With HSE06, we obtain for Ag2SrI4 (C2/m) a computed minimum vertical band gap of 3.563 eV and an orientationally averaged effective hole mass (harmonic average) of 0.788 mₑ.

Calculations on Cs2AgAs (Cmcm) (+1.5% isotropic strain within the (001) plane) with r²SCAN yield a frequency of the lowest Γ-point optical mode (negative values denote imaginary frequencies) of 36.15 cm⁻¹, an average high-frequency dielectric constant of 6.163 and a directionally averaged long-wavelength refractive index of 2.482.

Calculations on Au2HgGeTe4 (I-42m) with r²SCAN yield a unit-cell edge length a of 6.395 Å, a unit cell dimension c of 12.40 Å, a volumetric mass density of 7.715 g cm⁻³ and a mean distance to the closest neighbouring atom of 2.700 Å.

With optB88-vdW, we obtain for ScNbB2 (Amm2) a DOS within ~0.2 eV of EF of 0.640 states/eV per atom and an average Fermi velocity of 3.233 10⁵ m/s.

Calculations on CaCd2La (Fm-3m) with PBEsol yield an E_f of -0.37 eV atom⁻¹.

Calculations on Hg2Sn2Bi3As (C2) with rSCAN yield a DOS within ~0.4 eV of EF of 0.149 states/eV per atom.

With r²SCAN+D3(BJ)-ATM, we obtain for FrInO2 (I-42d) (+1% uniaxial strain along [100]) an average high-frequency dielectric constant of 3.730 and a directionally averaged long-wavelength refractive index of 1.931.

Calculations on Rb2TlI3 (Immm) (-0.75% isotropic strain within the (001) plane) with PET-OMat-S (machine-learned potential) yield a frequency of the lowest Γ-point optical mode (negative values denote imaginary frequencies) of 21.13 cm⁻¹.

With vdW-DF, we obtain for Ti5Mo4Al (P4/mmm) (remark: doubtful: it includes the strain energy of another functional's geometry) an E_f of -0.16 eV atom⁻¹.

Calculations on MgSn2O5 (Cmcm) with r²SCAN yield a frequency of the lowest Γ-point optical mode (negative values denote imaginary frequencies) of 87.69 cm⁻¹, a mean phonon thermal conductivity κph at a temperature of 300 K of 10.79 W/mK and a direction-averaged lattice contribution to the thermal conductivity at room temperature with every element isotopically pure of 10.91 W/mK.

With PBEsol, we obtain for In3GaSb2As6 (P3m1) a DOS within ~0.4 eV of EF of 0.169 states/eV per atom.

Calculations on In2Al2AsSb3 (R3m) with r²SCAN (remark: without LO-TO splitting) yield a highest Γ-point phonon frequency of 346 cm⁻¹.

Calculations on TiV2Co6Sn3 (Immm) with r²SCAN yield a longest Sn–X distance (X = first-shell neighbor) of 2.614 Å.

Calculations on Cu4SnSiS6 (Cm) (-1.2% isotropic strain within the (001) plane) with r²SCAN (remark: without LO-TO splitting) yield a highest Γ-point phonon frequency of 533 cm⁻¹.

With PET-OMat-S (machine-learned potential), we obtain for Ti2Fe3S4 (Cm) an E_f of -0.70 eV atom⁻¹.

With PBEsol+D3, we obtain for Ga2SiTe (I-42d) (+1% strain applied along the [001] axis) an average volume per atom of 25.4 Å^3/atom.